First-principles data

## (101) face of alpha-cristobalite SiO2 carrying 4.9 hydroxyls per square nanometre as single silanols, Hf atom (in C8H23HfN4; bonded to 4 N, and to 2 O of the surface) of the adsorbed product of the step O-Hf(NEtMe)3* + Me2NNH2 → O-Hf(NEtMe)2(NHNMe2)* + HNEtMe (earlier: Hf(NEtMe)4 binds at O-H and loses NEtMe as HNEtMe), coverage 0.61 per nm²
r²SCAN+rVV10 results
remark: the product may have lower forms
shortest bond length Hf-N: 2.03 Å
longest bond length Hf-N: 2.35 Å
shortest bond length Hf-O (to the surface): 1.99 Å
longest bond length Hf-O (to the surface): 2.51 Å
height above the adsorbate-free surface's top heavy atom: 1.4 Å

## TiNi2Cu (Pmmn), (010) top surface, current in that plane and perpendicular to [100], single crystal with fully diffuse surfaces, with the a axis shorter than b
r²SCAN + a Boltzmann size-effect model results
remark: not checked against measurements; its bulk resistivity comes from a calculation that missed its lab check
thin-film resistivity at 295 K (5 nm thick): 55.2 μΩ cm
thin-film resistivity at 295 K (10 nm thick): 41.3 μΩ cm
thin-film resistivity at 295 K (20 nm thick): 34.2 μΩ cm

## a bilayer of MoSSe (S-Mo-Se from the bottom) on MoSe2 midway between AbA BaB and AbA CbC stacking, sites lettered from the bottom, anions in capitals, strained to a common lattice
optB86b-vdW results
remark: not checked against measurements; sensitive to the choice of valence shells
energy relative to AbA BaB stacking: 21.19 meV per unit cell
interlayer spacing between the facing atomic planes: 3.221 Å

## Al0.75Sc0.25N:Gd (2.08 cat%), layered hexagonal structure with the layers fixed flat, stress-free, one quasi-random Al35Sc12GdN48 cell
r²SCAN+rVV10 results
remark: not checked against measurements
energy relative to the wurtzite phase: 123.9 meV per formula unit

## the reaction Al(C2H5)3* → Al(C2H5)2* + C2H5* on Al-terminated Al3Ta(110)
harmonic transition-state theory on rev-vdW-DF2 results
remark: this method missed its lab check on barriers; it probably has a faster way to split; an earlier saddle may be higher
log10 of the forward rate constant in s⁻¹ (200 °C): 12.6
log10 of the forward rate constant in s⁻¹ (300 °C): 12.7
log10 of the forward rate constant in s⁻¹ (400 °C): 12.8
log10 of the backward rate constant in s⁻¹ (300 °C, per site at unit coverages): 12.0
log10 of the reaction probability per collision from the gas (300 °C): 0.0

## manganese replacing molybdenum at a (112)[1-10] symmetrical tilt boundary in C11b MoSi2, 1.22 solute atoms per nm²
DFT (LDA) results
remark: the functionals differ on the solute's moment
magnetic moment of the Mn solute: 0.00 μB

## α-molybdenum digermanide, r2SCAN structure, axes b < a < c
r²SCAN + Boltzmann transport with a constant mean free path results
remark: not checked against measurements
transverse orbital magnetoresistance Δρ/ρ (averaged over three axes, with field times mean free path at 100 T nm): 3.0 %
transverse orbital magnetoresistance Δρ/ρ (averaged over three axes, with field times mean free path at 1000 T nm): 97 %
longitudinal orbital magnetoresistance Δρ/ρ (averaged over three axes, with field times mean free path at 100 T nm): 1.1 %
longitudinal orbital magnetoresistance Δρ/ρ (averaged over three axes, with field times mean free path at 1000 T nm): 15 %

## Ti in place of one Si atom 0.6 Å below the Co/Si-terminated CoSi(100) surface
BEEF-vdW on rescaled rev-vdW-DF2 geometries results
remark: the same calculation in rev-vdW-DF2 missed its lab check on pure metals; the clean slab may be magnetic
substitution energy (Ti taken from solid Ti, Si returned to solid Si): -0.04 eV

## SiCl2F* dissociation to SiClF* + Cl* over the Ru/Si-terminated CsCl-type RuSi(110) slab
optB88-vdW//rev-vdW-DF2 results
remark: not checked against measurements
reaction energy (each species adsorbed separately): 0.49 eV

## oxygen vacancy (V_O) close to the interface between amorphous HfO2 and amorphous In3GaZn2O8, 0.4 Å into the amorphous HfO2 from interface 1, at a site bonded to 2 Hf + 1 In + 1 Zn
DFT-HSE06 results
remark: one site in one model
net spin moment (charge state 0): 0.00 μB
shortest distance across the vacancy, Zn-In (charge state 0): 2.65 Å

## gas-phase dissociative ionization e⁻ + ZnCl(iPr-amd) → ZnCl⁺ + iPr-amd + 2 e⁻, iPr-amd: N,N'-diisopropylacetamidinato
r²SCAN-D4//ωB97X-D3(BJ) results
remark: not checked against measurements
thermochemical threshold energy at 0 K: 12.75 eV

## surface reaction SiOC(CH3)(CHC(CH3)(O))(ads) → acac(ads) + Si(ads) on Mo(110), acac: acetylacetonate
rev-vdW-DF2 results
remark: the saddle has no imaginary mode on a rigid slab
O-Si distance in the transition state (breaking bond): 2.10 Å
net Bader charge on the adsorbate in the transition state: -1.67 e
zero-point correction to the forward barrier: 0.03 eV